formula	symmetry	theory	result
orthorhombic lead yttrium copper selenide PbYCuSe₃	Cmcm, No. 63	DFT-r2SCAN	electric field gradient V_zz at Pb -8.96 ×10²¹ V/m²; η_Q(Pb) 0.54; electric field gradient V_zz at Y 0.86 ×10²¹ V/m²; η_Q(Y) 0.56; electric field gradient V_zz at Cu 1.17 ×10²¹ V/m²; η_Q(Cu) 0.51
Co3InB	Pm-3m	DFT-r2SCAN	free-carrier plasma frequency 2.46 eV; √⟨v_F²⟩ 2.66 ×10⁵ m/s; electrical resistivity times electron MFP 22.3 ×10⁻¹⁶ Ω m²
tetragonal intermetallic Hf₂Pt₂GaBi	I-42d, No. 122	DFT-r2SCAN	heat of formation -0.92 eV atom⁻¹
orthorhombic barium palladium phosphide BaPd₅P₂	Immm, No. 71	DFT-r2SCAN	CIELAB lightness L* 71; color coordinate a* -1; CIE 1976 b* coordinate -1; CIELAB chroma C* 1
trigonal thallium magnesium plutonium chloride TlMgPuCl₆	P-31c, No. 163	DFT-HSE06	calculated bandgap 3.60 eV
tetragonal intermetallic FeRu₄ZnGa₂	P4/mmm, No. 123	DFT-r2SCAN	mean Bader charge on iron atoms 0.59 e; mean Bader charge on ruthenium atoms -0.47 e; mean Bader charge on zinc atoms 0.39 e; mean Bader charge on gallium atoms 0.46 e
CrRhAs	P-62m	DFT-r2SCAN	imaginary part of the interband dielectric function at 3 eV 14; imaginary part of the interband dielectric function at 5 eV 7.6
trigonal Nb₃SeBr₄Cl₃	P3m1, No. 156	r²SCAN + SOC	spin-splitting energy ΔE (VB) 4 meV; magnitude of the conduction-band spin splitting 0.00 meV
monoclinic Ba₆BiTe₂I₃	C2/m, No. 12	r²SCAN+rVV10	Ba 5p PDOS per atom integrated over occupied states 6.0; band center ε_5p − E_F of occupied Ba states -15.03 eV; Bi 6s PDOS per atom integrated over occupied states 1.8; band center ε_6s − E_F of occupied Bi states -10.53 eV; Bi 6p PDOS per atom integrated over occupied states 5.0; band center ε_6p − E_F of occupied Bi states -2.03 eV
tetragonal gadolinium platinum silicide GdPt₂Si₂	P4/nmm, No. 129	DFT-r2SCAN	Gd 5d PDOS per atom integrated over occupied states 2.2; band center ε_5d − E_F of occupied Gd states -3.02 eV; Gd 4f PDOS per atom integrated over occupied states 7.1; band center ε_4f − E_F of occupied Gd states -5.46 eV; Pt 5d PDOS per atom integrated over occupied states 8.9; band center ε_5d − E_F of occupied Pt states -4.55 eV
triclinic C₆H₁₅NO₂	P-1, No. 2	r²SCAN+rVV10	VB1–VB2 splitting 0.07 eV
monoclinic thallium mercury ruthenium oxide TlHgRu₂O₈	C2/m, No. 12	DFT-HSE06	largest sphere-integrated Ru moment magnitude 0.55 Bohr magnetons; largest sphere-integrated O moment magnitude 0.21 Bohr magnetons